Simulation summary

r²SCAN with HSE06 band edges run on orthorhombic CuAuIn2S4 in Fmm2, H interstitial (H_i), in the growth regime where the defect forms most readily finished: defect formation energy of the +1 charge state for EF at the valence band edge = 0.05 eV, defect formation energy of the -1 charge state for EF at the valence band edge = 3.22 eV
r2SCAN run on hexagonal Ru7B3 in P63mc, (10-11) facet, Ru termination above 3 Ru and, on the other side, B termination above 4 Ru finished: averaged surface energy E_surf = 2.93 J/m², isotropic part of the mean tensile surface stress = 2.7 N/m
HSE06 run on bixbyite In2O3 in Ia-3, F–H complex (F_i–H_i) (remark: F_i can rearrange into a lower defect) finished: Eb (positive means attraction) for Fermi level in the middle of the gap = 0.88 eV, Eb (positive means attraction) for Fermi level at the conduction band minimum = 0.88 eV, Eb (positive means attraction) for neutral pair from neutral constituents = 2.49 eV
HSE06 run on Ge-I, Ga–Ga complex (Ga_Ge–Ga_Ge) finished: Eb (positive means attraction) for (Ga_Ge–Ga_Ge)[2−] from Ga_Ge[−] + Ga_Ge[−] = -0.53 eV
r²SCAN+rVV10 run on KNbPdTe3 in P21/m, (100) surface, ending in K over Te finished: shift of the outer K atoms toward the vacuum, relative to the slab midplane = -0.41 Å
PBE0 run on zircon-type HfSiO4, Al–F complex (Al_Si–F_O) finished: trap level Et − Ev (+/0) = 0.58 eV
r²SCAN+rVV10 run on C18H18Bi2Br6S4 in P-1 finished: computed band gap of the monolayer = 2.40 eV, computed minimum vertical band gap of the free-standing layer = 2.45 eV, computed monolayer band gap with spin-orbit coupling = 2.03 eV
r²SCAN with HSE06 band edges run on tetragonal ordered In0.5Al0.5P in I-42d, vacant Al site (Va_Al), in the growth regime where the defect forms most readily finished: defect formation energy of the +3 charge state for EF at the valence band edge = 0.83 eV, defect formation energy of the +2 charge state for EF at the valence band edge = 1.46 eV, defect formation energy of the +1 charge state for EF at the valence band edge = 1.76 eV, defect formation energy of the 0 charge state for EF at the valence band edge = 3.38 eV, defect formation energy of the -2 charge state for EF at the valence band edge = 5.86 eV, defect formation energy of the -3 charge state for EF at the valence band edge = 7.47 eV
HSE06 run on monoclinic InGaZnO4 in P2/m, Ga–Zn complex (Ga_Zn–Zn_Ga), ordered alloy finished: trap level Et − Ev (+/0) = 0.19 eV, trap depth Ec − Et (+/0) = 2.79 eV
r2SCAN run on monoclinic SrYF5 in C2/c, self-trapped hole (STH) finished: trapping energy = 1.85 eV, level position above the VBM = 4.70 eV, lattice deformation energy = 2.85 eV
HSE06 run on monoclinic ZrO2 in P21/c, Ca–H complex (Ca_Zr–H_i) finished: Eb (positive means attraction) for (Ca_Zr–H_i)[−] from Ca_Zr[2−] + H_i[+] = 0.74 eV, Eb (positive means attraction) for (Ca_Zr–H_i)[3−] from Ca_Zr[2−] + H_i[−] = -0.19 eV
r²SCAN with HSE06 band edges run on orthorhombic HgBeS2 in Pna21, Hg antisite on the S site (Hg_S), Wyckoff site 4a, x = 0.11, y = 0.16, z = 0.6 finished: unpaired-electron count n_unp at a net charge of +2 = 0.00, unpaired-electron count n_unp at a net charge of +1 = 1, unpaired-electron count n_unp at a net charge of 0 = 0.00, unpaired-electron count n_unp at a net charge of -1 = 1, unpaired-electron count n_unp at a net charge of -2 = 0.00